When In2Al2As3Bi [Pm] is calculated with r2SCAN, the mean distance d_avg of the 4 nearest atoms from the Bi site is 2.742 Å.

We ran PBEsol on InGaAsBi [Cm] and found that its mean distance d_avg of the 4 nearest atoms from the Bi site is 2.800 Å.

When InAl₂AsBi₂ [Cm] is calculated with PBEsol, the mean distance d_avg of the 4 nearest atoms from the Bi site is 2.787 Å.

We ran LDA on InAlPBi [Pm] and found that its mean distance d_avg of the 4 nearest atoms from the Bi site is 2.742 Å.